First-principles data

We ran PBE+D4 on Al5 As6 Ga1 (Pmm2) (+1.5% (001) biaxial strain) and found that its hole effective mass (harmonic mean over directions) is 0.185 m₀.

When Mo1 S2 Se2 W1 (Cm) (uniaxial strain ε = +3.6% along [001]) is calculated with rVV10, the hole effective mass (harmonic mean over directions) is 0.680 m₀.

When CsSbF6 (R-3) is calculated with LDA (remark: doubtful), the hole effective mass (harmonic mean over directions) is 6.885 m₀.

We ran vdW-DF2 on Hf1 O6 Pb1 Sn1 Zr1 (F-43m) and found that its hole effective mass (harmonic mean over directions) is 0.468 m₀.

We ran GLLB-SC on O6 Si2 Sn1 (C2) (remark: doubtful) and found that its hole effective mass (harmonic mean over directions) is 3.527 m₀.

When clinoenstatite-type magnesium metagermanate (under 3 GPa) is calculated with PBE, the hole effective mass (harmonic mean over directions) is 2.076 m₀.

We ran PBEsol on Li2TaNbO6 (R-3) and found that its hole effective mass (harmonic mean over directions) is 1.800 m₀.

We ran rSCAN on hafnium germanate (Cmmm) and found that its hole effective mass (harmonic mean over directions) is 1.660 m₀.